| Crystal | Space group | Method | Remark | Result |
|---|---|---|---|---|
| C1 Pb1 Si1 Sn1 | No. 160 | vdW-DF-C09 | doubtful: it includes the strain energy of another functional's geometry | ΔEf 0.19 eV atom⁻¹ |
| Au3 Na4 | No. 65 | MACE-MPA-0 (machine-learned potential) | - | GH 9.33 GPa; E_VRH 24.63 GPa |
| Cd1 Co1 F4 | No. 65 | PET-OMat-S (machine-learned potential) | - | lowest optical-branch frequency at the BZ center (negative for an imaginary mode) 36.55 cm⁻¹ |
| Nb2 O6 Rb1 Sc1 | No. 121 | MACE-MPA-0 (machine-learned potential) | - | lowest optical-branch frequency at the BZ center (negative for an imaginary mode) -205.1 cm⁻¹ |